First-principles data

| Crystal | Symmetry | System | Method | Energy of formation [eV] |
|---|---|---|---|---|
| monoclinic Co1 Cu5 Ni2 | Pm | neutral antisite nickel on the copper sublattice (NiCu) (next to 11 Cu and 1 Ni), 32-atom cell, from the pure elements | DFT (PBEsol) | 0.07 |